Computed values

## Tl2PdClBr3 in Amm2
r2SCAN+SOC results
hole mass (harmonic mean over directions): 0.657 m_e

## KRbLi2Te2 in P4mm
r2SCAN+D3(BJ) results
remark: doubtful
hole mass (harmonic mean over directions): 0.833 m_e

## BaSrPbS4 in P21/m
mBJ results
hole mass (harmonic mean over directions): 0.790 m_e

## CdBr2 in P63mc, sheet, 1 layer
rVV10 results
remark: doubtful
hole mass (harmonic mean over directions): 0.892 m_e

## Ca2V2O7 in C2/m
LDA+U results
remark: doubtful
hole mass (harmonic mean over directions): 2.990 m_e

## Y4ScGa3C4O4 in Pm
r2SCAN results
hole mass (harmonic mean over directions): 0.565 m_e
energy of mixing from YScCO and YGaCO in the R-3m structure: 11.5 meV/atom

## CsK5S6 in Amm2
TPSS results
remark: doubtful
hole mass (harmonic mean over directions): 2.884 m_e

## In2Al2GaP3S3 in Pmm2
r2SCAN results
hole mass (harmonic mean over directions): 1.075 m_e
shear modulus (Hill average): 27.00 GPa
Young's modulus (Hill average): 68.92 GPa
energy of mixing from In2Ga3P3S3 and In2Al3P3S3 in the Pmm2 structure: -8.484 meV/atom
Poisson's ratio (Hill average): 0.276
longitudinal speed of sound in a polycrystal: 4.973 km/s

## CsRbV2N4 in F-43m
HSE06 results
remark: doubtful
hole mass (harmonic mean over directions): 0.288 m_e

## ordered Sn0.5Ge0.5Se in P21/c, free-standing 2D crystal, 1 ML
r2SCAN+rVV10 results
hole mass (harmonic mean over directions): 0.242 m_e

## CdAl4As2P2S in Pm
r2SCAN results
hole mass (harmonic mean over directions): 0.382 m_e
median energy of the optical transitions: 5.196 eV
energy of mixing from CdAl4P4S and CdAl4As4S in the R3m structure: 4.568 meV/atom

## RuOs2P12 in P-1
r2SCAN+rVV10 results
remark: doubtful
hole mass (harmonic mean over directions): 0.561 m_e